Computed values

Q: What does RPBE//rev-vdW-DF2 give for the reaction CH2N* → HCN* + H* on Al/Co-terminated CoAl(110) (remark: may include the slab's own magnetism)?
A: The transition-state energy relative to the adsorbed reactant is 0.84 eV.

Task: estimate the PBE0-D3(BJ)//ωB97X-D3(BJ) result for the gas-phase dissociative ionization e⁻ + Mo(NtBu)2(NMe2)2 → Mo(NtBu)(NMe2)2⁺ + NtBu + 2 e⁻ (remark: not checked against measurements).
Answer: thermochemical threshold at 0 K 10.28 eV

Q: What does r2SCAN+rVV10 give for Cr adatom on a free-standing 1T-ZrS2 monolayer containing a single top-layer S vacancy (as adsorbed, bottom-side approach) (remark: this method missed its lab check)?
A: The height relative to the layer mid-plane (negative below) is -2.06 angstrom.

Q: What does harmonic transition-state theory on r2SCAN+rVV10//rev-vdW-DF2 give for the reaction Al(N(CH3)2)(CH3)2* → Al(N(CH3)2)(CH3)* + CH3* on Al-terminated γ-TiAl(110) (remark: the same calculation in rev-vdW-DF2 missed its lab check on barriers; no saddle was found on the path; the slab's lower magnetic state isn't used)?
A: The log₁₀(k_−1/s⁻¹), reverse step, per site with θ = 1 for each reacting adsorbate, T = 300 °C is 11.3 and the log₁₀ of the surface reaction probability per collision from the gas phase at 300 °C is 0.0.

Task: estimate the PBEsol result for antisite disorder in Al2Ca [Fd-3m] (long-range order parameter 0.76, where 1 is ordered and 0 random).
Answer: minimum Ca–Ca nearest-neighbor distance 3.04 angstrom, closest Ca···Al contact 2.83 angstrom and minimum Al–Al nearest-neighbor distance 2.53 angstrom

Q: What does optB88-vdW//rev-vdW-DF2 give for O atom adsorbed on Rh(111) at an O precoverage of 6.0 nm⁻² (slab cell with a surface area of 1.01 nm²) (remark: the same calculation in rev-vdW-DF2 missed its lab check on clean surfaces)?
A: The reaction energy of formation from gaseous H2O and gaseous H2 is 0.74 eV and the coverage-induced change in adsorption energy from the clean surface (positive if weaker) is 0.58 eV.

Q: What does r2SCAN+rVV10 give for a single ruthenium adatom on Cu(111) whose surface layer is a quarter Ta (remark: the adatom is metastable, as it's lower once it enters or rearranges the surface; the added element's arrangement is assumed)?
A: The shortest adatom–Ta bond length at the global-minimum site is 2.19 angstrom, the perpendicular height over the clean surface's highest atom, in the most favorable site is 1.68 angstrom, the Bader charge at the lowest-energy site is -0.34 e and the size of the adatom's Hirshfeld spin moment at its lowest-energy binding site is 0.00 μ_B.

Task: estimate the PBEsol on r2SCAN+rVV10 geometries result for a free-standing (010) film of 6 cation layers cut from polar orthorhombic (Pca21) HfO2 (polar axis c, with 2 H2O taken up on each face per 26 Å² cell) (remark: not checked against measurements; sensitive to the arrangement of H).
Answer: size of the vacuum-level shift from one face to the other 0.00 eV

Q: What does ωB97M-V//ωB97X-D3(BJ) give for the gas-phase dissociation ZnMe(OEt)⁻ → Zn(OEt)⁻ + CH3 (remark: not checked against measurements; the ion is at best metastable)?
A: The D(0 K) is 1.37 eV.

Task: estimate the PW6B95-D3(BJ)//ωB97X-D3(BJ) result for the gas-phase reaction Ru(chd)(CO)2 + SiF(OH)(OSiH3)2 → RuH(OSiF(OSiH3)2)(chd)(CO)2 (second reactant: a molecular model of a silanol beside a fluoride; surface modeled: silica; chd: 1,3-cyclohexadiene) (remark: not checked against measurements; the path may end in a higher isomer of the product).
Answer: enthalpy change of the reaction at 298 K -36.6 kJ mol⁻¹

Q: What does transition-state theory on ωB97M(2)//PBE0-D3(BJ) with Lindemann falloff give for the gas-phase reaction SiHBr3 → SiBr2 + HBr (remark: the same calculation in ωB97M-V missed its lab check on main-group rates)?
A: The log10 of the pressure-dependent rate constant in s⁻¹ at 300 °C and 100 Pa of N2 is -10.4.

Task: estimate the ωB97M-V//ωB97X-D3(BJ) result for the gas-phase abstraction Ir(acac)(cod) + H → Ir(CH3C(O)CHC(CH2)O)(cod) + H2 (acac: acetylacetonate, cod: 1,5-cyclooctadiene) (remark: this method missed its lab check on transition metals' reaction enthalpies).
Answer: enthalpy change of the reaction at 298 K -36.5 kJ mol⁻¹, reaction Gibbs free energy (T = 100 °C, p = 1 bar) -43.5 kJ mol⁻¹, reaction Gibbs free energy (T = 200 °C, p = 1 bar) -45.9 kJ mol⁻¹, reaction Gibbs free energy (T = 300 °C, p = 1 bar) -48.5 kJ mol⁻¹ and reaction Gibbs free energy (T = 400 °C, p = 1 bar) -51.1 kJ mol⁻¹

Q: What does HSE06 give for Y at an interstitial site in diamond cubic Si (charge +2, spin 1/2, about C3v symmetry, nucleus: Si with 4 Si at 2.34 to 2.36 Å, 4.58 Å from the atom with the most spin, mean of 3 alike)?
A: The net spin within the atom's Voronoi cell is 0.006 electrons and the atomic s spin population ρs (PAW sphere) is 0.001 electrons.

Task: estimate the r2SCAN+rVV10 result for a full inhibitor layer of (dimethylamino)trimethylsilane (bound by SiMe3(NMe2) + H* → SiC3H9* + C2H7N) on amorphous SiO2 with 4.1 OH per nm² (1.45 nm² cell, 2.8 molecules per nm²) (remark: one patch of a glass that a learned potential made; the slab has a lower form).
Answer: mean silicon-oxygen bond length to the surface 1.67 angstrom, Bader charge of the largest adsorbed moiety of a molecule, averaged over the molecules 0.87 e and supercell dipole moment change from the uninhibited surface, positive when the positive end points to the vacuum 0.55 e Å

Task: estimate the harmonic transition-state theory on RPBE//rev-vdW-DF2 result for *CH3CO → *CH2CO + *H over Ni(111).
Answer: log10 kf(200 °C) in s⁻¹ 3.6, log10 kf(300 °C) in s⁻¹ 5.1, log10 kf(400 °C) in s⁻¹ 6.2 and log₁₀(k_−1/s⁻¹), reverse step, per site with θ = 1 for each reacting adsorbate, T = 300 °C 8.4

Task: estimate the B2GP-PLYP-D3(BJ)//ωB97X-D3(BJ) result for the gas-phase dissociative ionization e⁻ + Ir(EtCp) → Ir⁺ + EtCp + 2 e⁻ (remark: not checked against measurements; includes a large, rough spin-orbit shift; a ground state's spin is unsure).
Answer: thermochemical threshold at 0 K 11.96 eV

Task: estimate the LAK on r2SCAN geometries result for an O atom (bonded to 2 Ga and 1 Zn; 3.12 Å from the defect) at interstitial H (charge +1; as a hydroxyl; nearest metals Zn at 2.4 Å, Ga at 2.6 Å, Ga at 2.6 Å, Zn at 2.8 Å and Zn at 2.8 Å) in amorphous GaZnO_x (Ga/Zn = 5/1) (remark: such values missed their lab check; a learned potential made the glass).
Answer: ¹⁷O QCC (C_Q) 5.49 MHz

Task: estimate the r²SCAN result for an O atom (bonded to 2 In and 1 Ga; 3.00 Å from the defect) at interstitial H (charge -1; as H on metal; nearest metals In at 1.9 Å, In at 2.3 Å, In at 2.9 Å, Ga at 3.1 Å and Ga at 3.4 Å) in amorphous In-Ga-Zn oxide (In:Ga:Zn = 10:1:1) (remark: such values missed their lab check; a learned potential made the glass; usually not the lowest form at this charge).
Answer: ¹⁷O QCC (C_Q) 5.32 MHz and EFG tensor asymmetry 0.60

Q: What does a collision-limit estimate on ωB97M(2)//PBE0-D3(BJ) give for the gas-phase reaction [In(SH)3]2 → 2 In(SH)3 (remark: not checked against measurements)?
A: The maximum possible log10 k∞ at 200 °C, k∞ in s⁻¹ is 5.4, the maximum possible log10 k∞ at 300 °C, k∞ in s⁻¹ is 7.7 and the maximum possible log10 k∞ at 400 °C, k∞ in s⁻¹ is 9.3.

Q: What does r2SCAN+rVV10 give for layered hexagonal GaN doped with 4.17 cat% Gd, held flat (relaxed lattice parameters and positions (zero stress), one Ga46Gd2N48 SQS, no configurational averaging)?
A: The effective coordination of Ga atoms is 3.5, the mean Ga bond length is 1.944 angstrom, the effective coordination of Gd atoms is 4.5, the mean Gd bond length is 2.235 angstrom, the effective coordination of N atoms is 3.5 and the mean N bond length is 1.947 angstrom.

Task: estimate the HSE06 on r2SCAN+rVV10 geometries result for monoclinic (P21/c) Hf0.5Zr0.5O2 with La on 12.5% of cation sites and F on 6.25% of anion sites (relaxed lattice parameters and positions (zero stress), one Hf14Zr14La4O60F4 SQS, no configurational averaging) (remark: not checked against measurements).
Answer: calculated E_gap (counting any defect levels) 5.60 eV

Task: estimate the HSE06 (relaxed in HSE06) result for fluorine interstitial defect in amorphous In-Ga-Zn oxide of metal composition In:Ga:Zn = 3:2:1 (at a site where it rests at charge -1 as a fluoride ion, with F bonded to Zn at 2.07 Å, Ga at 2.16 Å, In at 2.33 Å, Fermi level at the conduction band minimum, against ½F2) (remark: a learned potential made the glass; not checked against measurements; one site in one model).
Answer: formation energy in charge state -1 -3.00 eV

Q: What does r2SCAN+rVV10//rev-vdW-DF2 give for the reaction Si(CH3)(N(C(CH3)(NCH3))(CH3))* → SiN(C(CH3)(NCH3))(CH3)* + CH3* on Ru(0001) (remark: the same calculation in rev-vdW-DF2 missed its lab check)?
A: The transition-state energy relative to the adsorbed reactant is 1.28 eV.

Q: What does B2GP-PLYP-D3(BJ)//ωB97X-D3(BJ) give for gaseous Nb(SH) (name: (sulfanyl)niobium) (remark: not checked against measurements)?
A: The vertical ionization potential is 6.95 eV and the IE_ad is 6.94 eV.

Q: What does DD-r2SCAN give for Mo substituting for Ga in α-GaN (total spin moment of 0 μB in the +3 charge state and 1 μB in the +2 charge state)?
A: The offset ΔQ of the potential energy curve minima for charge states +3 and +2 is 1.25 amu^½ Å and the largest atom displacement on changing charge state, +3/+2 is 0.07 angstrom.

Q: What does CCSD(T)//ωB97X-D3(BJ) give for the gas-phase dissociative ionization e⁻ + Si(SiH3)Cl2 → Si(SiH3)Cl + Cl⁺ + 2 e⁻ (remark: not checked against measurements)?
A: The thermochemical threshold at 0 K is 16.39 eV.

Task: estimate the RPBE//r2SCAN+rVV10 result for the reaction O-H* + Hf(NEtMe)4 → O-Hf(NEtMe)3* + HNEtMe (first ligand exchange) on monoclinic ZrO2(-111) ALD starting surface with 4.5 bridging hydroxyls (OH) per nm² (in-plane supercell area 1.33 nm²) (remark: r2SCAN+rVV10 missed its lab check on barriers; crowded by its periodic images).
Answer: energy barrier measured from the adsorbed state 0.60 eV, ETS relative to separated reactants 1.66 eV and reverse activation barrier measured from the adsorbed final state 0.70 eV

Q: What does DD-RSH-CAM give for W substituting for Zr in monoclinic HfZrO4 [P21, no. 4] (atomically ordered alloy) (remark: spin-orbit coupling matters here, and is left out; less sure for a partly filled d or f shell)?
A: The ε(-1/-3) − Ev is 5.91 eV and the Ec − ε(-1/-3) is 0.83 eV.

Q: What does r2SCAN-D4//ωB97X-D3(BJ) give for the gas-phase ion-pair formation e⁻ + AlH3(OMe2) → AlH2(OMe2)⁺ + H⁻ + e⁻ (remark: not checked against measurements)?
A: The thermochemical threshold at 0 K is 8.28 eV.

Q: What does r²SCAN give for a Ga atom (bonded to 4 O; to 5 O without the defect; 2.46 Å from the defect) at an O vacancy holding two H (charge 0; as two H on metals; the missing O was bonded to 1 In, 1 Ga and 2 Zn; nearest metals Zn at 2.0 Å, Zn at 2.0 Å, Ga at 2.5 Å, In at 2.8 Å and Zn at 3.1 Å) in a-In–Ga–Zn–O with cation ratio In:Ga:Zn = 2:1:2 (remark: such values missed their lab check; a learned potential made the glass; includes a lasting rearrangement of the glass)?
A: The C_Q(⁷¹Ga) is 43.2 MHz and the EFG tensor asymmetry is 0.35.

Task: estimate the scalar-relativistic r2SCAN result for an isolated pair of neutral F atoms (lowest electronic state found, the interaction energy over the bare nuclei's repulsion) (remark: not checked against measurements).
Answer: screening function at r = 0.3 Å 0.222, screening function at r = 0.35 Å 0.179, screening function at r = 0.4 Å 0.143, screening function at r = 0.45 Å 0.114, screening function at r = 0.5 Å 0.0904 and screening function at r = 0.6 Å 0.0562

Q: What does r2SCAN + Boltzmann transport with a constant relaxation time give for Ag3O [P-31m] (r2SCAN structure) (remark: this method missed its lab check on Hall coefficients for a constant mean free path; it has a gap, or nearly one, in some functional, so may be no metal; a component's sign depends on the scattering that is assumed)?
A: The ordinary RH (B ∥ a, B → 0, 295 K) is -55.6 ×10⁻¹⁰ m³/C, the low-field ordinary Hall coefficient RH at 295 K for B ∥ c is -13.2 ×10⁻¹⁰ m³/C and the ordinary RH at 295 K (low-field limit, directional average, negative if electron-like) is -41.5 ×10⁻¹⁰ m³/C.